Cd3Hg2Se5 (space group I-4m2, no. 119) (-2% axial strain in the [100] direction) was studied in Stillinger-Weber (force field), where its energy relative to the unstrained cell equals 2.477 meV/atom and its uniaxial stress, positive in tension equals -1.424 GPa.
Within r²SCAN+D3(BJ), As2Se3 (space group C2/m, no. 12) (+3% axial strain in the [100] direction) is found to have an energy relative to the unstrained cell of 1.922 meV/atom and a uniaxial stress, positive in tension of 0.810 GPa.
Within DFT-r2SCAN, Al3As2Sb (space group P3m1, no. 156) (+2% equibiaxial strain in (0001)) is found to have an energy relative to the unstrained cell of 8.954 meV/atom and a mean in-plane stress, positive in tension of 2.814 GPa.
Within r²SCAN+D3(BJ), In2BiSbS2 (space group Cm, no. 8) (-2% axial strain in the [010] direction) is found to have an energy relative to the unstrained cell of 2.248 meV/atom and a uniaxial stress, positive in tension of -1.230 GPa.
Within r²SCAN+D3(BJ), TeO3 (space group R-3c) (+1.6% uniaxial strain along [0001]) is found to have an energy relative to the unstrained cell of 2.012 meV/atom and a uniaxial stress, positive in tension of 3.669 GPa.
Within r²SCAN+D3(BJ), ZrSe5 (space group Cmcm, no. 63) (-1.6% axial strain in the [001] direction) is found to have an energy relative to the unstrained cell of 1.565 meV/atom and a uniaxial stress, positive in tension of -1.212 GPa.
Cs2HfBr5I (space group I4mm) (-2% uniaxial strain along [110]) was studied in DFT-r2SCAN, where its energy relative to the unstrained cell equals 0.566 meV/atom and its uniaxial stress, positive in tension equals -0.233 GPa.
Within DFT-PBEsol, GaAlP2 (space group R3m, no. 160) (-0.75% equibiaxial strain in (0001)) is found to have an energy relative to the unstrained cell of 1.405 meV/atom and a mean in-plane stress, positive in tension of -1.467 GPa.